Calculated properties

r2SCAN run on AgInSiS4 (I-4) finished: depth of the self-trapped hole's level = 0.31 eV, hole self-trapping energy = 0.06 eV
r2SCAN run on CsBSe3 (P21/c) finished: depth of the self-trapped hole's level = 0.62 eV, hole self-trapping energy = 0.13 eV